First-principles data

We ran r2SCAN, for the best-conducting or the mean polarisation on intermetallic Sc₄NiPt₃ [#229] and found that its energy ħω_pl of the lowest plasma resonance (highest-conductivity or mean polarisation) is 12.60 eV.
When intermetallic RhIrAl₂ [#123] is calculated with phonons alone in r2SCAN, at 300 K, the electronic mean free path ℓ at T = 300 K is 61.8 nm.
When PbSb₂O₄ [#12] is calculated with r2SCAN+rVV10, the volume is 17 A^3/atom.
When divanadium hydride [#21] is calculated with r2SCAN, the maximum zone-center phonon frequency without the nonanalytic correction is 1547 cm⁻¹, the lowest optical phonon frequency is 214 cm⁻¹ and the ν(H) for oscillation in unison with its own images is 1340 cm⁻¹.